PET-OMAD-S (machine-learned potential) run on Sn2SbSe4 [Fdd2] finished: B0 = 45 GPa
mBEEF run on LaRhNP [P4/nmm], (100) surface, 3.9 Å film finished: ionization energy = 3.1 eV
N12 run on (110)-oriented Sc3Se surface [I-4], 7.8 Å thick layer finished: calculated VBM–CBM gap = 0.0 eV
HSE run on Ti3AsSe3 [P63/m] (remark: doubtful: it includes the strain energy of another functional's geometry) finished: ΔEf = -1.3 eV atom⁻¹